First-principles data

Formula	System	Theory	Remark	C_Q(¹¹⁵In) [MHz]
amorphous InGaZnO4 of low density (5.24 g/cm³)	In atom (bonded to 6 O and 1 H; to 5 O without the defect; 2.39 Å from the defect) at an O vacancy holding one H (charge -1; as H on metal; the missing O was bonded to 2 In and 1 Zn; nearest metals In at 1.6 Å, In at 1.8 Å, Zn at 2.2 Å, Zn at 2.6 Å and In at 3.4 Å)	LAK on r2SCAN geometries	such values missed their lab check, which had only other elements; a learned potential made the glass; metals trap two of the electrons, and in HSE06 such forms are almost never as stable as charge +1	-229